AuCu2Zn (space group P4/mmm), neutral Au-on-Cu antisite, 32-atom cell, from the pure elements | PBEsol | E_f: 0.1 eV
orthorhombic ordered Mg0.5Zn0.5O (space group #25), neutral oxygen monovacancy (VO) (site 2 of 6), 32-atom supercell, referenced to the pure elements | SevenNet-0 (machine-learned potential) | E_f: 5.0 eV
monoclinic AlGa3N3As (space group #6), neutral nitrogen monovacancy (VN) (site 4 of 6), 32-atom supercell, referenced to the pure elements | MACE-MPA-0 (machine-learned potential) | E_f: 2.3 eV
V3Cr5 (space group P4/mmm), neutral Cr vacancy (next to 8 V), 32-atom cell, Cr-rich | r2SCAN | E_f: 2.7 eV
Li6PO5Cl (space group F-43m), neutral Cl interstitial, 52-atom cell, from the pure elements | PBEsol+D3 (remark: doubtful: it includes the strain energy of another functional's geometry) | E_f: 5.7 eV
trigonal SnAuSb (space group #156), neutral antimony monovacancy (VSb), 27-atom supercell, referenced to the pure elements | HSE06 (remark: doubtful: it includes the strain energy of another functional's geometry) | E_f: 0.7 eV
YAlO3 (space group R-3c), neutral Al vacancy, 40-atom cell, from the pure elements | r2SCAN | E_f: 13.3 eV
IrAsTe (space group P21/c), neutral Ir interstitial, 24-atom cell, from the pure elements | PBEsol | E_f: 3.2 eV
monoclinic CrCuBaTe3 (space group #11), neutral barium monovacancy (VBa), 24-atom supercell, referenced to the pure elements | r2SCAN | E_f: 4.3 eV
orthorhombic Cr4ZnCuS8 (space group #22), neutral sulfur self-interstitial (S_i), 28-atom supercell, referenced to the pure elements | SevenNet-l3i5 (machine-learned potential) | E_f: 2.0 eV
tetragonal Co2LaSiP (space group #107), neutral phosphorus monovacancy (VP), 25-atom supercell, referenced to the pure elements | HSE06 (remark: doubtful: it includes the strain energy of another functional's geometry) | E_f: 4.2 eV
BaCuAs (space group P213), neutral O interstitial, 24-atom cell, from the pure elements | r2SCAN | E_f: -2.5 eV